NiAlGe (space group F-43m, cubic), (110)-oriented surface, no spin; r2SCAN+rVV10; surface energy 1.75 J/m²
Mg3CdS4 (space group P-43m, cubic), substitutional Cu on the Mg site; the study of a defect (r2SCAN, against HSE06's band edges); defect's formation energy in mid-gap, under the growth that favours it 0.78 eV
Li2HgSiSe4 (space group I-42m), ion: Li, by: vacancy, directions: 1; a learned potential (on structures that it relaxed and DFT didn't); migration barrier for Li by vacancies along the easiest path, by a learned potential 0.55 eV
La3Pd4Ge4 (space group Immm, orthorhombic), (107)-oriented surface; r2SCAN meta-GGA; work function 3.68 eV
Cd5Te4S (space group R3m, rhombohedral), (11-20)-oriented surface; r2SCAN+rVV10; semilocal electron affinity 4.75 eV; semilocal ionisation energy 5.45 eV
GaV3N2 (space group P6_3/mmc, hexagonal); r2SCAN meta-GGA; density 6.35 g/cm³; energy above competing phases 47 meV/atom; cohesive energy 5.39 eV/atom; states at Fermi level 0.38 per eV per atom
CeMgGa3 (space group I-4m2, tetragonal), (103)-oriented surface; r2SCAN+rVV10; surface energy 1.06 J/m²
TiWB (space group Cmcm, orthorhombic), (131)-oriented surface; r2SCAN meta-GGA; surface energy 3.37 J/m²
FeB-type HfB (space group Pnma); RPBE; adsorption energy of H by RPBE -0.98 eV; adsorption energy of CH3 by RPBE -0.28 eV
LiTaO2 (space group P6_3/mmc, hexagonal); r2SCAN+U; net moment 0.00 μB per atom
sodium tetrachlorobismuthate (NaBiCl4) (space group P2/c, monoclinic), (100)-oriented surface, slab: large; the study of adsorption in HSE06 (starting from r2SCAN's structures); adsorption energy of N2 by HSE06 -0.01 eV
La3Co2TlSn6 (space group Cmmm, orthorhombic); r2SCAN+rVV10; density 8.17 g/cm³; energy above competing phases 13 meV/atom; cohesive energy 4.35 eV/atom; states at Fermi level 0.51 per eV per atom
Ti8Os8P8H (space group Pm, monoclinic), no spin; r2SCAN meta-GGA; volume 13.4 Å³ per atom
MgZr2Ga2 (space group P4/mbm), (100) surface; r2SCAN meta-GGA; work function 4.03 eV
MnCoB (space group Fmmm, orthorhombic); r2SCAN meta-GGA; energy of formation -0.22 eV per atom
potassium sulfite (K2SO3) (space group P-3m1, trigonal), (0001)-oriented surface; r2SCAN meta-GGA; surface energy 0.31 J/m²